Calculations on the band of the Si-Si stretch of SiH2 bonded to Cl and Si (mixed with the motion of the slab's own bonds; one mode per cell) at the reacting site after the step SiH2Cl2(g) → SiH2Cl* + Cl* (at an adatom and the nearest rest atom (bare Si and bare Si)) on clean silicon (111)-2×2 with adatoms (slab model with a cell area of 1.5 nm²) with GGA-PBEsol (remark: not checked against measurements; the product may have lower forms) yield an out-of-plane IR intensity per cell of 0.3 km/mol. With rev-vdW-DF2, we obtain for the band of the Si-O stretch of OH bonded to Si (one mode per cell) at the reacting site after the step O-H* + GaMe3 → O-GaMe2* + CH4 on α-cristobalite SiO2(101) surface with 4.9 single silanol groups per nm² (slab model with a cell area of 1.6 nm²) (remark: not checked against measurements; the product may have lower forms) an out-of-plane IR intensity per cell of 49 km/mol. With GGA-PBEsol, we obtain for the band of the Ga-N stretch of NH2 bonded to Ga (mixed with the antisymmetric Ga-N stretch of NH bonded to three Ga; 6 modes per cell) on GaN(10-10) with NH2 and H coadsorbed one per site on all first-layer Ga and N atoms respectively (slab model with a cell area of 1.0 nm²) (remark: not checked against measurements; rough, from few k-points) an IR intensity per cell summed over both in-plane directions of 960 km/mol. Calculations on the band of the antisymmetric deformation of CH3 bonded to C (the higher in wavenumber of 2 such; 3 modes per cell) at the reacting site after the step AlMe2(OiPr) → AlMe(OiPr)* + Me* on bare Ru(0001) (1.0 nm² cell) with r2SCAN+rVV10 (remark: not checked against measurements; the product may have lower forms) yield an out-of-plane IR intensity per cell of 3.6 km/mol. With rev-vdW-DF2, we obtain for the band of the symmetric N-H stretch of hydrogen-bonded NH2 bonded to Si (one mode per cell) at the reacting site after the step N-H* + Si(nPr)(OMe)3 → N-Si(nPr)(OMe)2* + MeOH on NH2/NH-terminated β-Si3N4(0001) (6.0 NH2 nm⁻², 6.0 NH nm⁻²) (slab model with a cell area of 1.5 nm²) (remark: not checked against measurements; the product may have lower forms) an out-of-plane IR intensity per cell of 17 km/mol. With GGA-PBEsol, we obtain for the band of the O-H stretch of OH bonded to two Ga (one mode per cell) at the reacting site after the step O-GaMe2* + H2O → O-GaMe(OH)* + CH4 (earlier: GaMe3 binds at O-H and loses Me as CH4) on amorphous InGaZnO4 with 6.9 OH/nm² (slab model with a cell area of 1.2 nm²) (remark: not checked against measurements; one small patch, and a learned potential made the glass; the product may have lower forms) an out-of-plane IR intensity per cell of 11 km/mol. With r2SCAN+rVV10, we obtain for the band of the symmetric C-H stretch of CH3 bonded to three Mo (one mode per cell) at the reacting site after the step OMe* → O* + CH3* (earlier: OMe is adsorbed alone) on Mo(110) (clean) (slab model with a cell area of 1.1 nm²) (remark: not checked against measurements; the product may have lower forms) an out-of-plane IR intensity per cell of 0.1 km/mol. Calculations on the band of the C-O stretch of CO bonded to three Rh (one mode per cell) at the reacting site after the step CoCp(CO)2 → Co(C5H5)(CO)* + CO* on Rh(111) (clean) (slab model with a cell area of 1.0 nm²) with GGA-PBEsol (remark: not checked against measurements; the product may have lower forms) yield an out-of-plane IR intensity per cell of 49 km/mol. Calculations on the band of the wag of CH2 bonded to two C (mixed with the bend of CH bonded to two C and Ru; C-C stretch of CH bonded to two C and Ru; one mode per cell) at the reacting site after the step O-H* + Ru(EtCp)2 → O-Ru(EtCp)* + EtCpH on α-Al2O3(0001) (hydroxylated, bridging OH: 15.3 nm⁻²) (slab model with a cell area of 1.4 nm²) with r2SCAN+rVV10 (remark: not checked against measurements; the product may have lower forms) yield an out-of-plane IR intensity per cell of 3.5 km/mol. Calculations on the band of the Zr-O stretch of O bonded to Mo and three Zr (mixed with the Mo-O stretch of O bonded to Mo and three Zr; Zr-O stretch of O bonded to Mo and Zr; one mode per cell) at the reacting site after the step O-H* + MoO2Cl2 → O-MoO2Cl* + HCl on ZrO2(-111) (monoclinic, hydroxylated, 4.5 bridging OH/nm²) (slab model with a cell area of 1.3 nm²) with GGA-PBEsol (remark: not checked against measurements; the product may have lower forms; less sure, as it couples to atoms that were held) yield an out-of-plane IR intensity per cell of 1.4 km/mol. With GGA-PBEsol, we obtain for the band of the O-H stretch of OH bonded to Hf and Mo (one mode per cell) at the reacting site after the step O-MoF5* + H2O → O-MoF4(OH)* + HF (earlier: MoF6 binds at O-H and loses F as HF) on hydroxylated m-HfO2(-111) with 2.3 terminal and 2.3 bridging OH groups per nm² (slab model with a cell area of 1.3 nm²) (remark: not checked against measurements; other bonds also changed, which the equation doesn't show; the product may have lower forms) an out-of-plane IR intensity per cell of 27 km/mol. With GGA-PBEsol, we obtain for the band of the O-H stretch of OH bonded to three Ti (4 modes per cell) on TiN(111) with a full layer of O on the sites of the next N layer and H on one O in three (slab model with a cell area of 0.9 nm²) (remark: not checked against measurements; an idealized termination) an out-of-plane IR intensity per cell of 170 km/mol.